Formula	Space group	System	Method	Remark	Result
outward hopping of atomic B at the Cu(100) facet	-	1.7 B nm⁻², initial state: lowest-energy site 2.15–4.3 Å deep, final state: lowest-energy site ≤ 2.15 Å deep	RPBE + harmonic transition-state theory on rescaled rev-vdW-DF2 geometries and vibrations	not checked against measurements; a whole plane shifted sideways, so it may depend on the slab's size	log₁₀ rate constant (s⁻¹) at 200 °C 6.7; log₁₀ rate constant (s⁻¹) at 300 °C 7.8; log₁₀ rate constant (s⁻¹) at 400 °C 8.6
ZrB2	P6/mmm	vacancy-mediated migration of K, substitutional on the Zr site, paired with V_Zr	RPBE on r²SCAN geometries	not checked against measurements; activation energies built on it missed their lab check	migration barrier within the (001) plane 4.90 eV; upper-bound activation energy for migration in three dimensions 7.79 eV; peak energy of the highest impurity–vacancy exchange step, measured from the most strongly bound impurity–vacancy pair 1.67 eV
vapor-phase ligand metathesis of TaH2Cl3 with SiH4 giving TaH3Cl2 and SiH3Cl	-	-	transition-state theory with Eckart tunneling on CCSD(T)//ωB97X-D3(BJ)	not checked against measurements; its basis overbinds saddles with such heavy atoms, so the barrier is probably too low	common logarithm of the high-pressure limiting rate coefficient in cm³ molecule⁻¹ s⁻¹ at 100 °C -24.5; common logarithm of the high-pressure limiting rate coefficient in cm³ molecule⁻¹ s⁻¹ at 200 °C -22.1; common logarithm of the high-pressure limiting rate coefficient in cm³ molecule⁻¹ s⁻¹ at 300 °C -20.6; common logarithm of the high-pressure limiting rate coefficient in cm³ molecule⁻¹ s⁻¹ at 400 °C -19.5
reactant complex of the gas-phase reaction MoH2Cp2 + Si(OCH3)(OSiH3)3 → MoH(CH3O)Cp2 + SiH(OSiH3)3	-	singlet; second reactant: a molecular model of a methoxy group; surface modeled: silica	ωB97M-V//ωB97X-D3(BJ)	not checked against measurements	enthalpy relative to the separated reactants at 298 K -34.7 kJ mol⁻¹
intermediate in the formation of Mo(NH2)4Cl and HCl from Mo(NH2)3Cl2 and NH3 by vapor-phase protonolysis	-	doublet, whose only reacting bonds are the old H-N and the new Mo-N, off the path	ωB97X-D3(BJ)	-	S − ΣS(free reactants) at 298 K, 1 bar -139.7 J/(mol K); Hirshfeld charge of the first reactant fragment -0.16 e; α minus β electron population on the first reactant's atoms 0.98
a-Al2O3/a-InGaZnO4 stack	-	Zn atom (bonded to 3 O at 1.84 to 1.99 Å; 4.0 Å from the defect's centre; 0.4 Å into the amorphous InGaZnO4 from the interface) at N on O's site with added H (charge +5; spin moment 1 μB; 3.7 Å into the amorphous InGaZnO4 from the interface) in a stack	HSE06 ΔSCF	atoms' shifts narrowly missed their lab check; one small model of the interface; the mean of any spin-split line; includes a wider rearrangement of the stack; an unsure alignment; atoms move off their sites	EB − ⟨EB⟩ for Zn 2p (average taken inside the amorphous InGaZnO4 without the defect) 1.76 eV
Cl elimination from adsorbed Ta(CH3)3Cl2 to adsorbed Ta(CH3)3Cl on Al-terminated Al3Ta(110) already carrying 7.2 Cl/nm²	-	slab cell with a surface area of 1.4 nm²	harmonic transition-state theory on r²SCAN+rVV10//rev-vdW-DF2	the same calculation in rev-vdW-DF2 missed its lab check on clean surfaces' barriers; the layer has a lower arrangement that the search missed; the barrier may be far too high, as the path may not begin at the reactant's lowest pose; the surface itself rearranges; counts from the reactant's rearranged layer; may include a further rebuilding of the surface; only an estimate, as no saddle converged; may be too fast, as any rise to the separated fragments isn't counted	base-10 logarithm of the reaction probability per incident gas molecule at 300 °C, if not blocked by the layer -13.1
tetragonal (P42/nmc) ZrO2 with Tm on 6.25% of the cation sites and compensating vacancies on 1.56% of the O sites	-	stress-free, one quasi-random Zr30Tm2O63 cell	HSE06	the same calculation in r2SCAN+rVV10 missed its lab check	tr(ε^S)/3 (static, relative) 43.4; lowest principal static dielectric constant at constant strain 20.7; intermediate principal static κ at fixed strain 53.5; ε_max^S (static, largest principal value) 55.8
Pd2Si	P-62m	vacancy-mediated migration of Li, Pd-substitutional, in a pair with V_Pd, rich limits at Δμi = 0 or zero vacancy formation energy, whichever is reached first, without other compounds	PBEsol on r²SCAN geometries	the same calculation in r2SCAN missed its lab check; the whole cell distorts, so it may depend on the cell's size; diffusion in real samples may be far faster	Pd-rich activation energy for diffusion via equilibrium vacancies 3.14 eV; Si-rich activation energy for diffusion via equilibrium vacancies 1.99 eV
the reaction AlCl3* + CuI* → AlCl3I* + Cu* on Al/Cu-terminated θ-CuAl2(101)	-	-	harmonic transition-state theory on RPBE//rev-vdW-DF2	only an estimate, as no saddle converged; further bonds break past the saddle	log10(kf/s⁻¹) at 200 °C, per site at unit coverages 2.3; log10(kf/s⁻¹) at 300 °C, per site at unit coverages 4.1; log10(kf/s⁻¹) at 400 °C, per site at unit coverages 5.3; log10 of the reverse reaction rate per site in s⁻¹ at unit coverages and 300 °C 11.0
amorphous In-Zn oxide (In:Zn = 1:5)	-	In atom (neighbours O at 2.13, 2.13, 2.15, 2.19 and 2.20 Å; nearest metal Zn at 2.96 Å; 5.37 Å from the defect) at an O vacancy with one H 2.0 Å away (charge 0; as H on metal; the missing O was bonded to 4 Zn; the metals nearest to the vacant site are Zn at 1.9 Å, Zn at 1.9 Å, Zn at 2.3 Å, Zn at 2.4 Å and Zn at 3.4 Å)	r2SCAN	a learned potential made the glass; it may ionize in a larger cell; this form is never the stable one in HSE06	s-orbital spin population in the atom's PAW sphere 0.002 electrons; p-orbital spin population in the atom's PAW sphere 0.001 electrons; d component of the site-projected spin magnetisation (PAW sphere) 0.000 electrons
dissociation of adsorbed Al(CH2CHCH2)I into adsorbed AlI and CH2CHCH2 on the Al-terminated NiAl(100) surface	-	-	harmonic transition-state theory on rev-vdW-DF2	this method missed its lab check on barriers; the saddle has no imaginary mode on a rigid slab; the barrier may be too low, as DFT didn't follow the whole path	log10 of the forward rate coefficient in s⁻¹ at 200 °C 10.9; log10 of the forward rate coefficient in s⁻¹ at 300 °C 11.2; log10 of the forward rate coefficient in s⁻¹ at 400 °C 11.4; log10 of the reverse reaction rate per site in s⁻¹ at unit coverages and 300 °C 5.2